First-principles data

Formula; Case; Functional; Remark; Result
W(110)/a-HfO2/W(110); "Hf atom (bonded to 5 O at 2.05 to 2.20 Å and 1 W at 2.83 Å; 2.6 Å into the amorphous HfO2 from the electrode's outer plane) in a stack"; r2SCAN; "one small model of the interface; the stack has a lower, rebuilt form"; "Bader charge of Hf (ground state) 2.38 e; gain of electrons on the atom with a core hole (in the bands within about 1 eV of the Fermi level) 0.44"
bare (-111) surface of monoclinic ZrO2; Hf atom (bonded to 4 N, and to 2 O of the surface) of intact adsorbed Hf(NMe2)4, coverage 0.75 per nm²; r²SCAN on r²SCAN+rVV10 geometries; -; "Bader charge of Hf (ground state) 2.48 e; Bader charge of Hf (with the core hole, counting its charge) 2.52 e; adsorbate's gain of Bader electrons with the core hole (which overstates the charge transfer) 0.28"